Simulation summary

Q: What does transition-state theory with Eckart tunneling on PBE0-D3(BJ)//ωB97X-D3(BJ) give for the homogeneous gas-phase protolytic reaction between WO(NH2)3F and NH3 producing WO(NH2)4 and HF (remark: the same calculation in ωB97M-V missed its lab check on rates)?
A: The log10 rate constant (cm3 molecule-1 s-1, 100 °C, high-P limit) is -24.7, the log10 rate constant (cm3 molecule-1 s-1, 200 °C, high-P limit) is -21.5, the log10 rate constant (cm3 molecule-1 s-1, 300 °C, high-P limit) is -19.7 and the log10 rate constant (cm3 molecule-1 s-1, 400 °C, high-P limit) is -18.6.

Task: estimate the rev-vdW-DF2 result for an ordered monolayer of the phosphonic acid C8H19O3P (R-PO(OH)2 → RPO3H* + ½ H2, R = octyl) on bare Rh(111) (4.02 molecules per nm², 1 per cell) (remark: this kind of calculation missed its lab check; such tilts were far too large).
Answer: chain tilt angle from the surface normal 48 °

Task: estimate the HSE06-D3(BJ)//r2SCAN+rVV10 result for the reaction In(CH3)3(g) + H* → In(CH3)2* + CH4(g) (exchange with a surface group; the molecule's C atom bonds to the surface group's H atom, and the rest of the molecule stays on the surface) at a surface N atom on H-passivated InN(000-1) (H on three top atoms in four, 1.30 nm² cell) (remark: not checked against measurements).
Answer: reactant adsorption energy (negative if bound) -2.01 eV, reaction energy from separated reactants to separated products -1.22 eV and ΔE_rxn from the separated reactants to the adsorbed products, prior to desorption -1.04 eV

Q: What does optB88-vdW//rev-vdW-DF2 give for Al(CH3)2Cl/Al3Ti(110) (Al termination, N(CH3)2 precoverage 3.6 nm⁻²) (1.4 nm² cell) (remark: the same calculation in rev-vdW-DF2 missed its lab check on clean surfaces; an adsorbed state may be short-lived; an adsorbate has partly split; it binds differently on the clean surface)?
A: The ΔE_ads relative to the clean surface (positive = weaker adsorption) is 0.32 eV.

Task: estimate the optB88-vdW//rev-vdW-DF2 result for the dissociation of adsorbed CH3N(C)CHCH(O)N(CH2)CH3 into adsorbed CH3N(C)CHCH(O)N(CH)CH3 and H on Co(0001) (remark: not checked against measurements).
Answer: ΔE_rxn (species adsorbed separately) -0.01 eV

Q: What does r2SCAN+rVV10 on r2SCAN geometries give for an extra Co atom in amorphous TeO2 (mean over cells' lowest sites) (remark: not checked against measurements; a learned potential made the glass)?
A: The (+3/+2) defect level above the top of the valence band is 0.52 eV and the (+2/0) defect level above the top of the valence band is 1.71 eV.

Task: estimate the HSE06 ΔSCF on r2SCAN geometries result for a complex of F substituting for O and Zr substituting for Sc in cubic Sc2O3 (charge -2, on the Sc site with 6 O at 2.08 to 2.16 Å, atom: O with 3 Sc at 2.05 to 2.21 Å and 1 Zr at 2.06 Å, 2.1 Å from the defect) (remark: such values missed their lab check).
Answer: O 1s XPS chemical shift relative to the defect-free host -0.36 eV

Task: estimate the rev-vdW-DF2 result for a supported Co_5 cluster on bare m-WO3(001) (unreacted with the surface) (remark: the same calculation in r2SCAN+rVV10 missed its lab check; an atom lies within the surface; the flat form isn't level).
Answer: E_upright/heaped − E_flat -0.73 eV